DFT results

crystal; space group; system; functional; remark; result
MgGaAlO4; C2/m; cadmium replacing gallium, 1 out of 6; r2SCAN+D3(BJ)-ATM; -; "net spin moment of the cell 1 μB; largest spin moment on one atom 0.262 μB"
CsSnBi; P63mc; (11-20) surface, film 9.2 angstroms in thickness; DFT (r2SCAN); -; ionization potential 3.39 eV
BaZn2Sb2; Pnma; (010) surface, film 6.7 angstroms in thickness; DFT (r2SCAN); -; electron affinity 3.18 eV
AlIn7P2Sb6; Pm; -; PET-OMat-S (machine-learned potential); -; formation energy -0.10 eV/atom
Pd5Au7; -; slab cut parallel to the (100) plane, approximately 13 Å in thickness, {10-12}-oriented in the parent hexagonal frame, nickel in place of the outermost gold; DFT (PBEsol); -; "mean distance to the nearest neighbour 2.700 Å; height between the outermost atoms 11.25 Å; distance from a replaced site to the nearest atom of the rest of the film 2.509 Å"
GdCu2In; Fm-3m; -; DFT (PBEsol); -; formation energy -0.33 eV/atom
infinite-layer SrCuO2; P4/mmm; -; PBEsol+DMFT; -; "largest lasting moment of a d shell in the paramagnet 0.162 μB; largest instantaneous moment of a d shell 0.749 μB"
Hf3ZrSn2S4Se8; Cm; -; MACE-MPA-0+D3(BJ) (machine-learned potential); -; "shear modulus (Hill average) 21.40 GPa; Young's modulus (Hill average) 51.15 GPa; highest zone-centre vibration of the computed cell 312.5 cm⁻¹; energy of mixing from Hf2SnS2Se4 and Zr2SnS2Se4 in the P3m1 structure 1.217 meV/atom; Poisson's ratio (Hill average) 0.195"
Fe3Pt; R-3m; palladium replacing platinum, 1 out of 8; PET-OMat-S (machine-learned potential); -; substitution energy 0.44 eV
CaAu2Al; R-3m; (11-20) surface, film 6.7 angstroms in thickness; SG4; doubtful; density of states within about 0.2 eV of the Fermi level 0.402 states/eV per atom
Y3Sc2; R-3m; neutral Y-on-Sc antisite, 35-atom cell; DFT (PBEsol); -; density of states within about 0.4 eV of the Fermi level 1.574 states/eV per atom
Y5Pd4In; P4/mmm; (110) surface, film 4.9 angstroms in thickness; hybrid DFT (HSE06); doubtful; density of states within about 0.2 eV of the Fermi level 0.477 states/eV per atom
MnCr2O8; P-3; two-dimensional crystal, 2 ML; rVV10; doubtful; hole mass (harmonic mean over directions) 8.203 m_e
HfZrTaS6; P312; neutral hafnium self-interstitial, 27 atoms per supercell, pure elements as reference; MACE-MPA-0 (machine-learned potential); doubtful: it includes the strain energy of another functional's geometry; formation energy -1.85 eV
Sn2Ge2SSe7; P1; indium replacing germanium (next to 6 Se), 1 out of 4; HSE06+D3(BJ); -; substitution energy -0.18 eV
Co3AuSn2; P-3m1; (10-10) surface, film 3.7 angstroms in thickness; hybrid DFT (HSE06); -; "spin polarisation near the Fermi level 42.09 %; largest spin moment on one atom 2.246 μB"
ScNi2Zn10; P-1; neutral scandium on the nickel site (site 2 of 2), 26 atoms per supercell, pure elements as reference; DFT (r2SCAN); -; formation energy 1.03 eV
In4Ga2P3Sb3; P1; neutral indium vacancy (site 1 of 4), simulation box of 36 atoms; DFT (r2SCAN); -; density of states within about 0.4 eV of the Fermi level 0.231 states/eV per atom
Cu2HfS3; P21/m; (010) surface, film 3.6 angstroms in thickness; DFT (PBEsol); -; surface energy 0.42 J/m2
Hg3Zn3S4Se2; Cm; neutral Hg-on-Se antisite (next to 1 Hg and 3 Zn), 36-atom cell, from the pure elements; DFT (PBEsol); -; formation energy 2.95 eV
Ag2HgSiS3Te; Cm; (010) surface, film 7.9 angstroms in thickness; hybrid DFT (HSE06); -; calculated smallest direct gap 2.354 eV
HfTi2NbN4; Cmmm; Se substituting for N (next to 2 Hf, 2 Nb and 2 Ti), 1 in 16; PET-OMAD-S (machine-learned potential); -; substitution energy 4.62 eV
PtPdCu2; Fm-3m; -; HISS+SOC; -; "density of states within about 0.2 eV of the Fermi level 0.354 states/eV per atom; mean Fermi velocity 3.585 10⁵ m/s"
L12-ordered CrPt3; -; bismuth replacing chromium, 1 out of 8; DFT (r2SCAN); doubtful; net spin moment of the cell 22.49 μB